[r2SCAN+rVV10] wurtzite CdSe in P63mc, interstitial O: O–Se nearest-neighbour bond length for charge +1 = 1.77 Å